| compound | symmetry | functional | mean interband ε2 from 800 to 2500 nm |
|---|---|---|---|
| CuAsTe | No. 62 | r2SCAN | 13 |